Calculated properties

otherwise clean Ge(001)-2×1, reaction H* + H* → H2(g) (recombinative desorption) at facing atoms of two dimer rows (Ge-H and Sn-H), 2.56 nm² cell by r2SCAN+rVV10 (remark: not checked against measurements) -> reaction energy (to the separated products) 0.48 eV, reaction energy (to the adsorbed products, before desorption) 0.49 eV, desorption energy of the gaseous product -0.01 eV
amorphous In-Ga-Zn oxide (In:Ga:Zn = 3:1:1), In atom (bonded to 6 O at 2.11 to 2.35 Å), defect-free, quenched sample 7 by DFT (r2SCAN) (remark: such values missed their lab check, which had only other elements; a learned potential made the glass) -> quadrupole coupling C_Q of ¹¹⁵In -135 MHz, field-gradient asymmetry η 0.80
FE Hf$_{0.5}$Zr$_{0.5}$O$_{2}$(111) (Pca2_1) between (111)-oriented rhodium plates with no voltage across them, 6 cation planes thick, ordered alloy, fcc Rh strained to fit the film, abrupt single-domain model, polarization counted from cubic fluorite, with 1/2 H added for each outermost cation at its top interface, polarized toward the top interface by LDA on r2SCAN+rVV10 geometries (remark: the same calculation in HSE06 missed its lab check) -> electron barrier (interface that the polarization points away from) 1.75 eV, electron barrier (interface that the polarization points toward) 1.83 eV, hole barrier (interface that the polarization points away from) 2.23 eV, hole barrier (interface that the polarization points toward) 2.15 eV
MoSi2, step along [1-10] on the (110) surface, C11b structure, unreconstructed, one layer high, from the vicinal (3 3 -2) surface with terraces 11.7 Å wide, second lowest-energy edge termination in PBEsol at midway chemical potentials, whose least coordinated atom is Si with 5 neighbours, stoichiometric by LDA on rescaled PBEsol geometries (remark: such dipoles came out smaller than the few measured ones) -> step dipole moment per period (positive if it lowers the work function) -0.230 D
pristine (110) facet of rutile-phase GeO$_{2}$, etch step *GeCl2 + HCl(g) → *GeCl2-Cl + H (on 1 O) (HCl splitting its H-Cl bond; once the site has reacted with 2 HCl), 1.07 nm² cell by rev-vdW-DF2//r2SCAN+rVV10 (remark: not checked against measurements; sensitive to the slab's thickness) -> adsorption energy before reaction (negative if bound) -0.47 eV
beta-gallium oxide, interstitial Ni, charge +2, 2 unpaired electrons, no free-carrier scattering, averaged over directions by PBEsol (partly with r2SCAN force constants) + T-matrix and Boltzmann transport (remark: the same calculation in r2SCAN missed its lab check on dopants that give free carriers; the defect's scattering is probably a little low; leaves out scattering by the defect's spin or reorientation) -> threshold defect concentration (lowering the lattice thermal conductivity at 300 K by 10%) 2.8e+19 cm⁻³, threshold defect concentration (lowering the lattice thermal conductivity at 300 K by 50%) 5e+20 cm⁻³
polar o-HfO$_{2}$ co-doped on the cation sublattice with Sc (6.25%) and P (6.25%), stress-free, one quasi-random Hf28Sc2P2O64 cell by DFT (LDA) (remark: not checked against measurements; uncertain, as one strain is very soft) -> Hill bulk modulus 194 GPa, Hill shear modulus 87 GPa
NH$_{2}$* → NH* + H* on Ru(10$\bar{1}$5) at a NH precoverage of 8.9 nm⁻², 1.35 nm² cell by r2SCAN+rVV10//rev-vdW-DF2 (remark: the same calculation in rev-vdW-DF2 missed its lab check on clean surfaces' barriers) -> activation barrier from the adsorbed reactant 1.64 eV, energy of the transition state less that on the clean surface, both relative to the gas 1.03 eV
dinickel silicide (space group Pnma, orthorhombic), diffusion of interstitial Li, axes b < a < c by optB86b-vdW on r2SCAN geometries (remark: not checked against measurements) -> migration barrier (along [010]) 0.61 eV, migration barrier (within the (100) plane) 0.83 eV, migration barrier (in all three dimensions) 1.02 eV, solution energy at the highest saddle (against bulk Li) 3.18 eV
the reaction SiHCl3* → SiCl3* + H* on Ni/Si-terminated NiSi(111) precovered with 1.9 acac per nm², 1.54 nm² cell, acac: acetylacetonate by RPBE//rev-vdW-DF2 (remark: the reactant is unbound in this method, so this means little) -> activation barrier from the adsorbed reactant 0.90 eV
V_O close to the interface in SiO$_{2}$/Si(001) model 2, 1.4 Å into the Si from interface 1, total charge 0, reaction: Si-Si + HCl → Si-Cl + H-Si by DFT (r2SCAN) (remark: one path at one site in one model; may include a change elsewhere in the stack; not checked against measurements) -> forward barrier 1.34 eV, reverse barrier 1.36 eV, reaction energy (final less initial state) -0.02 eV
CH$_{2}$CC* dissociation to CHCC* + H* on the Ti$_{5}$Si$_{3}$(0001) surface exposing both Si and Ti by optB88-vdW//rev-vdW-DF2 (remark: the same calculation in rev-vdW-DF2 missed its lab check; the program warned about an electronic state) -> activation barrier from the adsorbed reactant 0.97 eV
gas-phase abstraction reaction of O atoms with Al(CH$_{3}$)$_{3}$ to give Al(CH$_{2}$)(CH$_{3}$)$_{2}$ and OH by CCSD(T)//ωB97X-D3(BJ) (remark: the same calculation in ωB97M-V missed its lab check on activation energies; the saddle lies below the separated products) -> activation enthalpy at 298 K (from separated reactants, triplet path) -102.4 kJ/mol
gas-phase oxidative addition of PH3 to RhCl(PF3) to form RhH(PH2)Cl(PF3) by ωB97X-D3(BJ) (remark: a species has a lower, rearranged form) -> P-H distance (broken bond, in the product) 2.69 Å, P-H Mayer bond order (broken bond, in the product) 0.06, Rh-P distance (new bond in the product) 2.25 Å, Rh-P Mayer bond order (new bond in the product) 1.16, Rh-H distance (new bond in the product) 1.50 Å, Rh-H Mayer bond order (new bond in the product) 0.91
cubic gallium antimonide, Ir substitutional on Ga, in the growth that favours it most, with chemical potentials relative to the elements of -1.02 eV for Ir and -0.24 eV for Ga by r2SCAN+rVV10 with HSE06 band edges (remark: an unsure finite-size correction; not checked against measurements) -> formation energy with Fermi level at valence band top (charge +1) 2.39 eV, formation energy with Fermi level at valence band top (charge 0) 2.59 eV, formation energy with Fermi level at valence band top (charge -1) 3.20 eV, formation energy with Fermi level at valence band top (charge -2) 4.16 eV, formation energy with Fermi level at valence band top (charge -3) 5.61 eV, formation energy with Fermi level in mid gap 2.59 eV
In-Ga-O in the amorphous phase (In:Ga at. ratio 2:1), Ga atom (bonded to 6 O; 2.79 Å from the defect) at interstitial H (charge +1; as a hydroxyl; nearest metals In at 2.5 Å, In at 2.6 Å, In at 2.8 Å, Ga at 2.8 Å and In at 3.1 Å) by DFT (r2SCAN) (remark: such values missed their lab check; a learned potential made the glass) -> quadrupole coupling C_Q of ⁷¹Ga 8.5 MHz, field-gradient asymmetry η 0.88
bare a-HfO$_{2}$ modified by 2:1 Cl-for-O replacement (0.8/nm²), recoil ejection of Cl from the surface, kick along the outward normal to the Cl atom, which has 2 Cl-Hf bonds to the surface and lies 0.44 Å below the highest atom, 1.19 nm² cell at 0 K, one trajectory after a recoil of 7.342 eV by r2SCAN molecular dynamics (remark: the fragment may still share charge with the slab where its flight was stopped; a learned potential made the glass) -> force pulling the Cl back (at 8.53 fs) 1.97 eV/Å, force pulling the Cl back (at 17.82 fs) 2.14 eV/Å, force pulling the Cl back (at 26.27 fs) 1.86 eV/Å, force pulling the Cl back (at 37.38 fs) 1.50 eV/Å, force pulling the Cl back (at 49.59 fs) 1.15 eV/Å, force pulling the Cl back (at 62.9 fs) 0.85 eV/Å
IrAl (space group Pm$\bar{3}$m, cubic), W diffusion via vacancies, on Al's site, paired with a vacancy of Al by PBEsol on r2SCAN geometries (remark: the same calculation in r2SCAN missed its lab check; may not be converged with the cell's size) -> activation energy of diffusion at a fixed vacancy concentration 3.27 eV
Si-C bond of Si(OH)$_{3}$-C$_{6}$H$_{5}$ cleaved by water in aqueous solution (a cluster model of an as-made or plasma-treated low-k film), 3 further explicit waters, in pure water, direct path with no adduct by r2SCAN-D4/SMD//B3LYP-D4 (remark: this method missed its lab check) -> Gibbs energy barrier at 25 °C (largest rise from the reactants or any minimum reached first) 142.5 kJ/mol, log10 of the Eyring rate per bond in s⁻¹ (25 °C, in pure water) -12.2
4H-silicon carbide, Ag substitutional on Si, 4H polytype, charge -2, spin 1/2, on the hexagonal site of Si, about C1 symmetry, nucleus: Ag with 4 C at 2.14 to 2.16 Å, part of the defect, 2.15 Å from the atom with the most spin by hybrid DFT (HSE06) -> net spin on the atom (in its Voronoi cell) 0.198 electrons, net s spin on the atom (in its PAW sphere) -0.003 electrons, net p spin on the atom (in its PAW sphere) 0.023 electrons, net d spin on the atom (in its PAW sphere) 0.130 electrons, net f spin on the atom (in its PAW sphere) 0.001 electrons
reaction ZrF4* + AlCl2* → AlCl2F* + ZrF3* on Al-terminated D023-ZrAl3(110) by rev-vdW-DF2 -> Zr-F distance in the transition state (breaking bond) 2.63 Å, F-Al distance in the transition state (forming bond) 2.08 Å, magnitude of the transition state's imaginary frequency (rigid slab) 111 cm-1, net Bader charge on the adsorbate in the transition state -1.88 e, zero-point correction to the forward barrier -0.02 eV
MgZnO$_{2}$ (Pmc21) with 12.5% of the Mg sites occupied by Si (2.6×10²¹ cm⁻³), ordered alloy, periodic array of neutral dopants, at the undoped r2SCAN lattice, no spin-orbit coupling by TASK on r2SCAN geometries (remark: the same calculation in HSE06 missed its lab check) -> calculated change in the band gap on doping (between the host-like band edges) -0.397 eV
hydroxylated wurtzite ZnO(0001) (5.6 bridging OH/nm²), surface Zn atom (bonded to 4 O; 1.3 Å below the adsorbate-free surface's top heavy atom; one of 3 alike) beside reacted ZnEt2 (split into C2H5Zn (on O) and C2H5 (on Zn)), coverage 0.92 per nm² by HSE06 ΔSCF on r2SCAN+rVV10 geometries (remark: its lab check passed, but had no case like this; the slab has an unscreened polarization field; the slab's own field lowers the top's lines by roughly 0.2 eV against the substrate's; other products may be lower) -> core-level Zn 2p3/2 binding-energy shift (relative to the substrate's own line) 0.69 eV
ordered Hf$_{0.5}$Zr$_{0.5}$O$_{2}$ (space group Cmmm, orthorhombic), Ba substitutional on Hf by DFT (r2SCAN) (remark: this charge state isn't settled) -> local moment on the Ba atom (charge +1, in its PAW sphere) 0.00 μB
gas-phase dissociation AsMe2(NHtBu)⁺ → AsMe2⁺ + NHtBu by ωB97M-V//ωB97X-D3(BJ) (remark: not checked against measurements) -> dissociation energy at 0 K 3.04 eV
Si$_{0.75}$Ge$_{0.25}$(001)/SiO$_{2}$ interface with Si$_{0.75}$Ge$_{0.25}$ pseudomorphically strained to Si, Si dangling bond (backed by two Si and one Ge, a centre of the Pb family) with added Cl near the interface, 0.9 Å into the Si0.75Ge0.25 from interface 1 by HISS (remark: one site in one model; the site was built around H, so may be tight; a lower structure may be missing; not checked against measurements) -> binding energy (positive if bound) relative to a free Cl atom (charge 0 before and after) 3.87 eV, binding energy (positive if bound) relative to a free Cl atom (Fermi level at the VBM of Si0.75Ge0.25) 3.87 eV, binding energy (positive if bound) relative to a free Cl atom (Fermi level at mid-gap of Si0.75Ge0.25) 3.87 eV, binding energy (positive if bound) relative to a free Cl atom (Fermi level at the CBM of Si0.75Ge0.25) 3.58 eV
vanadium nitride (space group P$\bar{6}$m2, hexagonal), Re diffusion via vacancies, on V's site, paired with a vacancy of V by RPBE on r2SCAN geometries (remark: not checked against measurements) -> solute-vacancy binding energy (positive if they attract) 0.46 eV
gas-phase proton-transfer reaction Si(OCH$_{3}$)$_{4}$ + HCOOH → Si(OCH$_{3}$)$_{3}$(OCHO) + CH$_{3}$OH by r2SCAN-D4//ωB97X-D3(BJ) -> reaction enthalpy at 298 K 15.7 kJ/mol
the reaction Si2H6* → SiH3SiH2* + H* on Si-terminated TaSi2(10-12) precovered with 11.8 Si per nm², 1.53 nm² cell by harmonic transition-state theory on RPBE//rev-vdW-DF2 -> log10 of the backward rate constant in s⁻¹ (300 °C, per site at unit coverages) -4.4, log10 of the reaction probability per collision from the gas (300 °C) -11.8
amorphous In-Zn oxide (In:Zn = 2:1), O atom (bonded to 3 In and 1 Zn; 2.87 Å from the defect) at an O vacancy holding one H (charge +1; as H on metal; the missing O was bonded to 3 In and 1 Zn; nearest metals In at 2.3 Å, In at 2.4 Å, In at 2.4 Å, Zn at 2.7 Å and In at 2.9 Å) by LAK on r2SCAN geometries (remark: such values missed their lab check; a learned potential made the glass; the structure isn't a minimum in HSE06; includes a lasting rearrangement of the glass) -> quadrupole coupling C_Q of ¹⁷O -3.00 MHz
H interstitial close to the Ge(001)/HfO$_{2}$ interface, 0.2 Å into the Ge from interface 1, the upper (001) face of Ge against HfO2, bonded to 1 O at charge +1, bonded to 1 O at charge -1 by hybrid DFT (HSE06) (remark: one site in one model; shallow levels aren't counted; includes a wider rearrangement of the stack) -> stable charge across the gap of Ge 1 e
Si-H oxidation at an edge SiH-H site of an H-terminated Si₁₀ cluster model of Si(100), by aqueous H$_{2}$O$_{2}$/NH$_{3}$, 3 further explicit waters, etchant at 1 mol/L, its parts already together, multistep oxidation by ωB97M-V/SMD//B3LYP-D4 (remark: this method missed its lab check) -> Gibbs energy of the reactant complex relative to the separated reactants (25 °C) 30.0 kJ/mol, Gibbs energy of the first transition state relative to the separated reactants (Si-O forms, 25 °C) 65.5 kJ/mol, Gibbs energy of the intermediate relative to the separated reactants (adduct, 25 °C) 48.5 kJ/mol, Gibbs energy of the product complex relative to the separated reactants (25 °C) -387.6 kJ/mol